DFT results

With PBEsol, we obtain for InW3 [Fm-3m, cubic] (remark: doubtful: it includes the strain energy of another functional's geometry) an enthalpy of formation of 0.59 eV per atom.